crystal & case & functional & remark & mean energy of the fourth-lowest majority-spin Nb d level in the conduction band (above the valence band edge) [eV] & bottom of the fourth-lowest majority-spin Nb d level in the conduction band (above the valence band edge) [eV] & top of the fourth-lowest majority-spin Nb d level in the conduction band (above the valence band edge) [eV] & filling of the fourth-lowest majority-spin Nb d level in the conduction band [%] & share on Nb of the fourth-lowest majority-spin Nb d level in the conduction band [%] \\
\hline
Nb-doped ZnO (P63mc, 1.39% of Zn sites substituted, 5.9×10²⁰ cm⁻³) & neutral dopants in periodic images, cell of undoped host at r2SCAN, C$_{s}$, no SOC & LAK on r2SCAN geometries & not checked against measurements; another form is close in energy, and other methods may prefer it & 4.33 & 4.02 & 4.75 & 0.0 & 46 \\